Compound; Symmetry; Case; Functional; Result
cubic BaBi3; No. 221; (311) surface, t_film = 4.6 Å; GGA-PBEsol; calculated band gap 0.00 eV
monoclinic Li4Zn2SiGeS8; No. 5; -; r²SCAN; mean electron effective mass 0.95 m_e
monoclinic BaCa4Te5; No. 12; (100) surface, t_film = 13.1 Å; HSE; "mean distance to the nearest neighbour 3.131 Å; distance between the film's outermost nuclei 12.77 Å; shortest distance between two atoms 3.055 Å"
Mg2HfPt3; P-3m1; -; r²SCAN; formation energy -1.00 eV/atom
rhombohedral Ta4MoS10; No. 160; vanadium dopant on a tantalum site (site 4 of 4), x_V = 25%; PBEsol+DMFT; "largest lasting moment of a d shell in the paramagnet 0.556 μB; largest instantaneous moment of a d shell 1.835 μB"
rhombohedral SnZrBr6; No. 148; (11-20) surface, t_film = 10.2 Å; HSE; calculated smallest direct gap 2.917 eV
trigonal Nb2Ru; No. 164; neutral niobium monovacancy (next to 3 Nb and 5 Ru), supercell of 54 atoms; r²SCAN; "mean outward shift of the defect site's first shell of neighbours -0.001 Å; largest shift of a host atom 0.072 Å"
tetragonal CaRhBi2; No. 129; -; GGA-PBEsol; "elastic constant C33 76.10 GPa; elastic constant C44 24.26 GPa; Poisson's ratio (Hill average) 0.302; longitudinal speed of sound in a polycrystal 3.019 km/s; transverse speed of sound in a polycrystal 1.608 km/s; elastic Debye temperature 183.9 K"